{"formula": "NiIn2GeO6", "sg": "R3, No. 146", "xc": "r²SCAN+U", "hole effective mass in the ab plane [m₀]": 6.0, "hole mass parallel to the c-axis [m₀]": 5.3}